Simulation summary

HSE06 with spin–orbit coupling predicts that holes in C14H24Ag2F4O4S4 (No. 2) has a largest ratio of power factor to scattering time at 300 K of 5.6 ×10¹⁰ W/(m K² s), a largest ratio of power factor to scattering time at 600 K of 6.9 ×10¹⁰ W/(m K² s) and a largest ratio of power factor to scattering time at 900 K of 7.1 ×10¹⁰ W/(m K² s). r²SCAN with spin–orbit coupling predicts that holes in Cu2InGaSe4 (I-4) (remark: The undoped crystal's own electrons and holes change the coefficient by 10 μV/K or more up to 10¹⁹ per cm³ at 600 K and up to 10²⁰ at 900 K, and the second set's often at heavier doping and lower temperature too. Those values, of which some even have their sign reversed, hang on the gap, and on giving electrons and holes the same relaxation time. r2SCAN usually makes a gap too narrow. HSE06 gives these bands a gap of 1.03 eV) has a thermoelectric power (TEP) at 600 K with doping of 1e+18 per cubic centimetre of -96 μV/K, a thermoelectric power (TEP) at 600 K with doping of 1e+19 per cubic centimetre of 404 μV/K, a thermoelectric power (TEP) at 600 K with doping of 1e+20 per cubic centimetre of 284 μV/K and a thermoelectric power (TEP) at 600 K with doping of 1e+21 per cubic centimetre of 126 μV/K. r²SCAN+rVV10 predicts that CsCu2ICl2 (No. 11) has a Cs phonon band center of 57 cm^-1, a Cu phonon band center of 98 cm^-1, an I phonon band center of 86 cm^-1 and a Cl phonon band center of 157 cm^-1. r²SCAN predicts that ErBe13 (No. 226) has a plasma frequency of 4.2 eV, an rms Fermi velocity of 0.61 ×10⁶ m/s, a density of states at the Fermi level for both spins of 0.17 per eV per atom, a λ of 0.32, a transport electron-phonon coupling constant of 0.32 and a phonon energy at which the cumulative transport electron-phonon coupling reaches half its total of 60 meV.